First-principles data

Task: estimate the r2SCAN+rVV10 result for In₄BN₄Sb [R3m].
Answer: electronic density of states near the Fermi level (within about 0.2 eV) 0.116 states/eV per atom

Task: estimate the GGA-PBEsol result for Sc₅SnTe₄ [I4/m].
Answer: electronic density of states near the Fermi level (within about 0.2 eV) 0.578 states/eV per atom

Task: estimate the r2SCAN+SOC result for Ti3Si5Ge [C2].
Answer: electronic density of states near the Fermi level (within about 0.2 eV) 0.390 states/eV per atom

Q: What does LDA give for IrRuZnGa [F-43m] (+2% biaxial strain in the (110) plane, other dimensions held)?
A: The electronic density of states near the Fermi level (within about 0.2 eV) is 0.991 states/eV per atom and the ⟨vF⟩ is 4.158 10⁵ m/s.

Q: What does LDA (VWN) give for V₇Ru [I4/mmm]?
A: The electronic density of states near the Fermi level (within about 0.2 eV) is 1.110 states/eV per atom.

Task: estimate the GGA-PBEsol result for HfV₂C₂ [Immm] (on the lattice of TiV2C2).
Answer: electronic density of states near the Fermi level (within about 0.2 eV) 0.359 states/eV per atom

Task: estimate the GGA-PBEsol result for MnFeAl [I4mm].
Answer: electronic density of states near the Fermi level (within about 0.2 eV) 1.006 states/eV per atom, ⟨vF⟩ 1.497 10⁵ m/s, spin polarization ratio near the Fermi energy 28.95 % and highest spin moment of any atom 0.283 Bohr magnetons

Task: estimate the GGA-PBEsol result for RuNiCu₅Al [Pmm2].
Answer: electronic density of states near the Fermi level (within about 0.2 eV) 0.758 states/eV per atom

Task: estimate the TM result for Cu8Sn [I4/mmm].
Answer: electronic density of states near the Fermi level (within about 0.2 eV) 0.297 states/eV per atom

Q: What does r²SCAN give for VMoPt₈ [P4/m]?
A: The electronic density of states near the Fermi level (within about 0.2 eV) is 1.043 states/eV per atom, the polycrystalline shear modulus in the Voigt-Reuss-Hill approximation is 106.4 GPa, the VRH Young's modulus is 283.0 GPa, the single-crystal elastic constant C11 is 404.1 GPa, the single-crystal elastic constant C12 is 195.9 GPa and the single-crystal elastic constant C13 is 226.9 GPa.

Task: estimate the MS0 result for Au₂AgSb [P4/mmm].
Answer: electronic density of states near the Fermi level (within about 0.2 eV) 0.305 states/eV per atom and ⟨vF⟩ 10.48 10⁵ m/s

Task: estimate the LDA result for LuIrAl [P-62m].
Answer: electronic density of states near the Fermi level (within about 0.2 eV) 0.599 states/eV per atom

Task: estimate the BEEF-vdW result for ZrScC₄ [P6/mmm] (on the lattice of ZrScB4).
Answer: electronic density of states near the Fermi level (within about 0.2 eV) 0.376 states/eV per atom

Q: What does HSE03+SOC give for Zr₅WZn₂ [I4/mmm]?
A: The electronic density of states near the Fermi level (within about 0.2 eV) is 0.975 states/eV per atom.

Task: estimate the LDA result for CoNiAl [I4mm].
Answer: electronic density of states near the Fermi level (within about 0.2 eV) 1.409 states/eV per atom, ⟨vF⟩ 1.864 10⁵ m/s, spin polarization ratio near the Fermi energy -48.57 %, highest spin moment of any atom 0.509 Bohr magnetons, spin-orbit-induced magnetic anisotropy energy (positive for an easy axis) -0.054 meV atom⁻¹ and magnetocrystalline anisotropy energy density (positive for an easy axis) -0.770 MJ/m³

Task: estimate the OFR2 result for Nb₂MoIr [P4/mmm].
Answer: electronic density of states near the Fermi level (within about 0.2 eV) 0.736 states/eV per atom and ⟨vF⟩ 4.093 10⁵ m/s

Q: What does AM05 give for Mo2Cr3C2 [C2/m] (+2.4% uniaxial strain along [100], other dimensions held) (remark: doubtful: the average over energy may be far from the value at the Fermi level itself, and can even change the other way)?
A: The electronic density of states near the Fermi level (within about 0.2 eV) is 0.712 states/eV per atom.

Task: estimate the r²SCAN result for Mg₂Lu₂Pt₃ [R-3m].
Answer: electronic density of states near the Fermi level (within about 0.2 eV) 0.468 states/eV per atom

Task: estimate the vdW-DF2 result for Rb2Al2PbSn [P4mm] (remark: doubtful).
Answer: electronic density of states near the Fermi level (within about 0.2 eV) 0.204 states/eV per atom

Q: What does mBEEF give for LaCoZn3 [Pm-3m] (at 15 GPa)?
A: The electronic density of states near the Fermi level (within about 0.2 eV) is 0.561 states/eV per atom, the spin polarization ratio near the Fermi energy is 8.77 % and the highest spin moment of any atom is 0.504 Bohr magnetons.

Task: estimate the optB88-vdW result for Sc₂MnCo₃ [Cmmm].
Answer: electronic density of states near the Fermi level (within about 0.2 eV) 0.456 states/eV per atom, spin polarization ratio near the Fermi energy 51.11 % and highest spin moment of any atom 2.865 Bohr magnetons

Task: estimate the OFR2 result for Nb₅Mn₄Ru [P4/mmm] (+3% biaxial strain in the (001) plane) (remark: doubtful: the average over energy may be far from the value at the Fermi level itself, and can even change the other way).
Answer: electronic density of states near the Fermi level (within about 0.2 eV) 0.505 states/eV per atom

Task: estimate the MVS result for In₄S₃Se₂Te [Cm].
Answer: electronic density of states near the Fermi level (within about 0.2 eV) 0.095 states/eV per atom

Task: estimate the rMS-RPBEl result for Pd₂NiSb₄ [R-3m].
Answer: electronic density of states near the Fermi level (within about 0.2 eV) 0.527 states/eV per atom